## monoclinic MnGaTe2I (P2/m, No. 10)
PBE+U results
maximum local spin moment: 4.530 μ_B

## SrFe2ZrO6 (R32)
LDA results
maximum local spin moment: 3.595 μ_B

## orthorhombic BaFeBO4 (Cccm, No. 66)
PBE+U results
maximum local spin moment: 4.180 μ_B

## tetragonal Pb3VO4F (I4/mcm, No. 140)
r²SCAN results
maximum local spin moment: 1.740 μ_B

## orthorhombic Cr2OSI2 (Pmm2, No. 25), under an applied pressure of 2 GPa
r2SCAN+rVV10 results
maximum local spin moment: 3.089 μ_B

## triclinic Ba2Mn2VF12 (P-1, No. 2)
PBE+U results
maximum local spin moment: 4.630 μ_B

## Cu2CoSnSe4 (C2)
LDA results
maximum local spin moment: 1.863 μ_B

## cubic NiS (Fm-3m, No. 225), uniaxial [111] strain of +1.5%
PBE results
maximum local spin moment: 0.355 μ_B
ΔE vs. the undeformed cell: 0.792 meV per atom
uniaxial normal stress (compression negative): 1.354 GPa
experimental value: unstrained NiS (P63/mmc): ordered moment = 1.5 μB (for Ni, just below the first-order magnetic transition)

## corundum V2O3 (R-3c, No. 167), under an applied pressure of 2 GPa
BLYP results
maximum local spin moment: 1.035 μ_B
experimental value: V2O3 (R-3c) at ambient pressure: ordered moment = 1.2 μB (for V)

## orthorhombic Sb2Co2Al2O9 (Pbam, No. 55)
PBE+U results
maximum local spin moment: 0.000 μ_B

## Sr4Sc2Ni2O9 (Fmmm)
PBE+U results
maximum local spin moment: 1.600 μ_B

## orthorhombic Eu3ReC7 (Cmcm, No. 63)
PBE+U results
maximum local spin moment: 6.730 μ_B

## monoclinic Cu2NiZr2F14 (C2/m, No. 12)
r²SCAN results
maximum local spin moment: 1.780 μ_B

## pyrochlore In2Mn2O7, in the ferromagnetic phase
SCAN results
maximum local spin moment: 2.802 μ_B

## orthorhombic FeCo2Ga (Cmmm, No. 65)
r²SCAN results
maximum local spin moment: 2.988 μ_B

## ordered CrI0.5Br2.5, 2D sheet, in-plane strain: +2%, biaxial
r2SCAN+rVV10 results
maximum local spin moment: 2.844 μ_B